DFT results

CrB-type YGe, (110)-oriented surface, thickness t = 15.8 Å
functional: optB88-vdW
work function Φ: 2.6 eV

SrCa$_2$Zn$_2$ [C2/m], Na$_\text{Sr}$ defect, on 1 of 5 sublattice sites
functional: r²SCAN+SOC
remark: doubtful: it includes the strain energy of another functional's geometry
energy of substitution: 0.3 eV

YRh2GaSi [P4/nmm], neutral Si vacancy, 30-atom cell, from the pure elements
functional: PBEsol
energy of formation: 3.2 eV

YbIr [Pm-3m], (110) surface, 13.9 Å film
functional: HSEsol
work function Φ: 3.5 eV

HfRhAl [Pnma]
functional: PET-OMAD-S (machine-learned potential)
B$_0$: 150 GPa

V2Sn [I4/mmm], (101) surface, 9.1 Å film
functional: r²SCAN
remark: doubtful
DOS within ~0.2 eV of E$_F$: 0.681 states/eV per atom
electron spin polarization in an energy window around E$_F$: 14.66 %
maximum atom-resolved spin moment: 2.264 Bohr magnetons

YTe$_2$, (100)-cut slab, ~11 Å thick, outermost Te replaced by S
functional: LDA
remark: doubtful
DOS within ~0.2 eV of E$_F$: 0.340 states/eV per atom

WP2 [C2/m], neutral C interstitial, 36-atom cell
functional: r²SCAN+SOC
DOS within ~0.4 eV of E$_F$: 0.274 states/eV per atom

Ag$_4$Al$_5$ [I4/mmm], (100)-oriented surface, thickness t = 8.6 Å
functional: HSE06
calculated bandgap: 0.0 eV

UGeTe [I4/mmm], (100)-oriented surface, thickness t = 4.1 Å
functional: PBEsol
work function Φ: 4.6 eV

inverse Heusler Fe2CoSi [F-43m], (110) surface, 3.9 Å film
functional: PBEsol+SOC
remark: doubtful: it includes the strain energy of another functional's geometry
E$_{surf}$: 2.6 J m-2

WPt$_5$ [R32], neutral Pt$_\text{W}$ defect, 24-atom host supercell
functional: SG4
DOS within ~0.4 eV of E$_F$: 0.974 states/eV per atom